Computed values

compound  space group  system  method  result
Zn2ZrN2  P-3m1  -  DFT (PBEsol)  frequency of the lowest Γ-point optical mode (negative values denote imaginary frequencies) 54.81 cm⁻¹
YNbGe  P4/nmm  -  HISS  volume 21.0 A^3/atom
VNi  P2_1/m  uniaxially strained by +1.6% along [010], zero transverse strain  SevenNet-l3i5 (machine-learned potential)  frequency of the lowest Γ-point optical mode (negative values denote imaginary frequencies) 98.59 cm⁻¹
ZrSn3S7Se  R3m  -  r2SCAN meta-GGA  me* 0.44 m_e